Cd2 Mg1 O6 Zn3 [R3, No. 146]
functional: SevenNet-l3i5 (machine-learned potential)
bulk modulus B0: 110 GPa

Pb5 S6 Sn5 Te4 [Cm, No. 8]
functional: PET-OMAD-S (machine-learned potential)
lowest ω_opt(Γ) (< 0 if imaginary): 18.75 cm⁻¹